Computed values

Calculations on Zn substituting for Cu (Zn$_\text{Cu}$) in La$_{2}$Cu$_{2}$Ga (C2/m) (1 in 14) with r²SCAN yield a unit-cell parameter a of 7.009 angstrom, a lattice parameter b of 9.259 angstrom, a unit-cell edge length c of 4.329 angstrom, an average bond length at the dopant site (10 nearest neighbors) of 2.979 angstrom and a relative change in volume per atom of 0.681 %. With r²SCAN, we obtain for Pt$_{3}$Ag$_{2}$ (I4/mmm) a unit-cell parameter a of 2.792 angstrom, a unit-cell edge length c of 20.47 angstrom, a density of 16.67 g/cm^3, a mean nearest-neighbour distance of 2.787 angstrom and a shortest interatomic contact of 2.784 angstrom. Calculations on Sb substituting for Te (Sb$_\text{Te}$) in Pt$_{3}$S$_{4}$Te$_{2}$ (C2/m) (1 in 6) with r2SCAN+D3(BJ) yield a unit-cell parameter a of 6.446 angstrom, a lattice parameter b of 11.15 angstrom, a unit-cell edge length c of 5.169 angstrom, an average bond length at the dopant site (3 nearest neighbors) of 2.665 angstrom and a relative change in volume per atom of -6.622 %. Calculations on NbW$_{3}$Al$_{2}$N$_{6}$ (P1) with r²SCAN yield a unit-cell parameter a of 5.225 angstrom, a lattice parameter b of 5.225 angstrom and a unit-cell edge length c of 6.578 angstrom. Calculations on NbRuAu (Cmcm) with r²SCAN yield a unit-cell parameter a of 3.088 angstrom, a lattice parameter b of 14.44 angstrom and a unit-cell edge length c of 4.390 angstrom. With r²SCAN, we obtain for Ni$_{2}$AgTe$_{3}$ (P-3m1) a unit-cell parameter a of 7.627 angstrom and a unit-cell edge length c of 5.271 angstrom. Calculations on Al substituting for Ga (next to 8 Ga and 4 Hf) in HfZrGa6 (P4/mmm) (1 in 24) with r²SCAN yield a unit-cell parameter a of 4.067 angstrom, a unit-cell edge length c of 8.191 angstrom, an average bond length at the dopant site (12 nearest neighbors) of 2.865 angstrom and a relative change in volume per atom of -0.006 %. With r²SCAN, we obtain for substitutional Nb (Nb$_\text{Cr}$) (14-fold site) in A15 Cr (1 in 32) a unit-cell parameter a of 4.537 angstrom, an average bond length at the dopant site (14 nearest neighbors) of 2.687 angstrom and a relative change in volume per atom of 1.900 %. Calculations on Ba2CuO3 (Immm) with r²SCAN yield a unit-cell parameter a of 3.800 angstrom, a lattice parameter b of 4.118 angstrom and a unit-cell edge length c of 13.05 angstrom. With GGA-PBEsol, we obtain for Pt substituting for Fe (Pt$_\text{Fe}$) (site 1 of 3) in MnFe$_{3}$Co$_{3}$ (Fmm2) (16.7% Pt) a unit-cell parameter a of 2.743 angstrom, a lattice parameter b of 4.062 angstrom, a unit-cell edge length c of 28.14 angstrom, an average bond length at the dopant site (8 nearest neighbors) of 2.537 angstrom and a relative change in volume per atom of 3.278 %. Calculations on a thin film exposing the (11-20) face of PdAuCuSn$_{2}$ (about 9 Å thick (on the ordered crystal's own axes)) with GGA-PBEsol yield a unit-cell parameter a of 5.525 angstrom, a lattice parameter b of 7.616 angstrom, a mean nearest-neighbour distance of 2.656 angstrom and a vertical distance between the top and bottom atoms of 7.128 angstrom. With r²SCAN, we obtain for the S_{Br} defect (next to 3 Na and 3 Sn) in a sheet of NaSnBr3 (sodium tin bromide) (1 in 12) a unit-cell parameter a of 4.222 angstrom, a lattice parameter b of 7.403 angstrom, a vertical distance between the top and bottom atoms of 7.006 angstrom, an average bond length at the dopant site (6 nearest neighbors) of 2.964 angstrom and a relative variation of the area per atom of -1.686 %. With r²SCAN, we obtain for TiV5 (C2/m) a unit-cell parameter a of 4.348 angstrom, a lattice parameter b of 12.67 angstrom and a unit-cell edge length c of 3.025 angstrom. Calculations on Al substituting for As (Al$_\text{As}$) in Cu$_{3}$AsTe$_{4}$ (Pmn2$_{1}$) (1 in 4) with r²SCAN yield a unit-cell parameter a of 8.373 angstrom, a lattice parameter b of 7.227 angstrom, a unit-cell edge length c of 6.954 angstrom, an average bond length at the dopant site (4 nearest neighbors) of 2.627 angstrom and a relative change in volume per atom of -0.553 %. Calculations on LaNi$_{2}$Al$_{3}$ (P6/mmm) with r²SCAN yield a unit-cell parameter a of 5.379 angstrom and a unit-cell edge length c of 4.031 angstrom. With GGA-PBEsol, we obtain for LaCoNi (P-6m2) a unit-cell parameter a of 3.953 angstrom and a unit-cell edge length c of 4.010 angstrom. Calculations on TiTaRu$_{6}$ (P4/mmm) with r²SCAN yield a unit-cell parameter a of 3.837 angstrom and a unit-cell edge length c of 7.769 angstrom. With r²SCAN, we obtain for In substituting for Ga (In$_\text{Ga}$) in FePt$_{9}$Ga$_{2}$ (P4/mmm) (1 in 8) (remark: not the ground state) a unit-cell parameter a of 3.911 angstrom, a unit-cell edge length c of 11.74 angstrom, an average bond length at the dopant site (12 nearest neighbors) of 2.820 angstrom and a relative change in volume per atom of 0.710 %. Calculations on Lu substituting for La (Lu$_\text{La}$) in La$_{2}$NiCuGe$_{2}$ (P-6m2) (1 in 8) with r²SCAN yield a unit-cell parameter a of 4.184 angstrom, a unit-cell edge length c of 8.408 angstrom, an average bond length at the dopant site (12 nearest neighbors) of 3.147 angstrom and a relative change in volume per atom of -2.111 %. With r2SCAN+D3(BJ), we obtain for HfTaSSe$_{3}$ (P3m1) a unit-cell parameter a of 3.590 angstrom and a unit-cell edge length c of 12.28 angstrom. Calculations on Ti substituting for Nb (Ti$_\text{Nb}$) in NbMo$_{2}$CrC$_{2}$ (P3m1) (1 in 4) with r²SCAN yield a unit-cell parameter a of 3.018 angstrom, a unit-cell edge length c of 9.212 angstrom, an average bond length at the dopant site (3 nearest neighbors) of 2.106 angstrom and a relative change in volume per atom of -0.769 %. Calculations on Zr$_{6}$IrCu$_{5}$ (Cmmm) with r²SCAN yield a unit-cell parameter a of 4.589 angstrom, a lattice parameter b of 13.77 angstrom, a unit-cell edge length c of 6.593 angstrom, a density of 8.425 g/cm^3, a mean nearest-neighbour distance of 2.778 angstrom and a shortest interatomic contact of 2.750 angstrom. With r²SCAN, we obtain for P substituting for O (P$_\text{O}$) in Cs$_{2}$RbOCl (Cmcm) (1 in 6) a unit-cell parameter a of 4.463 angstrom, a lattice parameter b of 15.15 angstrom, a unit-cell edge length c of 10.70 angstrom, an average bond length at the dopant site (6 nearest neighbors) of 3.354 angstrom and a relative change in volume per atom of 7.021 %. Calculations on Te substituting for S in RbTlS2O8 (R32) (1 in 8) with r²SCAN yield a unit-cell parameter a of 4.944 angstrom, a unit-cell edge length c of 26.60 angstrom, an average bond length at the dopant site (4 nearest neighbors) of 1.819 angstrom and a relative change in volume per atom of 4.318 %. With GGA-PBEsol, we obtain for Sc substituting for Mo (Sc$_\text{Mo}$) (site 4 of 5) in a sheet of Mo$_{5}$Se$_{8}$Te$_{2}$ (20% Sc) a unit-cell parameter a of 3.337 angstrom, a lattice parameter b of 29.55 angstrom, a vertical distance between the top and bottom atoms of 3.848 angstrom, an average bond length at the dopant site (6 nearest neighbors) of 2.666 angstrom and a relative variation of the area per atom of 4.070 %. Calculations on BaRh$_{2}$Zn (R-3m) with r²SCAN yield a unit-cell parameter a of 4.450 angstrom, a unit-cell edge length c of 16.46 angstrom, a density of 7.211 g/cm^3, a mean nearest-neighbour distance of 2.656 angstrom and a shortest interatomic contact of 2.574 angstrom. Calculations on Pt$_{2}$Te (P6$_{3}$/mmc) with r²SCAN yield a unit-cell parameter a of 3.919 angstrom and a unit-cell edge length c of 8.826 angstrom. Calculations on Hf substituting for Sn (Hf$_\text{Sn}$) in CdI2-type SnSe$_{2}$ (11.1% Hf) with HSE06+D3 yield a unit-cell parameter a of 3.807 angstrom, a unit-cell edge length c of 6.368 angstrom, an average bond length at the dopant site (6 nearest neighbors) of 2.687 angstrom and a relative change in volume per atom of 0.108 %. With r2SCAN+D3(BJ), we obtain for Bi substituting for Se (Bi$_\text{Se}$) (site 1 of 2) in HfZr$_{3}$S$_{6}$Se$_{2}$ (Cm) (25% Bi) a unit-cell parameter a of 25.36 angstrom, a lattice parameter b of 3.661 angstrom, a unit-cell edge length c of 6.383 angstrom, an average bond length at the dopant site (3 nearest neighbors) of 3.034 angstrom and a relative change in volume per atom of 2.057 %. Calculations on Pb substituting for Ga (Pb$_\text{Ga}$) in YPt$_{4}$GaAl$_{2}$ (R-3m) (1 in 4) with r²SCAN yield a unit-cell parameter a of 4.273 angstrom, a unit-cell edge length c of 26.23 angstrom, an average bond length at the dopant site (8 nearest neighbors) of 2.721 angstrom and a relative change in volume per atom of 2.156 %. With HSE, we obtain for Rb$_{2}$OsF$_{2}$Br$_{4}$ (C2/m) a unit-cell parameter a of 12.12 angstrom, a lattice parameter b of 7.664 angstrom and a unit-cell edge length c of 7.494 angstrom. With r²SCAN, we obtain for Cu substituting for Zn (Cu$_\text{Zn}$) in UNi$_{4}$Zn (F-43m) (1 in 4) a unit-cell parameter a of 6.778 angstrom, an average bond length at the dopant site (16 nearest neighbors) of 2.831 angstrom and a relative change in volume per atom of -0.585 %.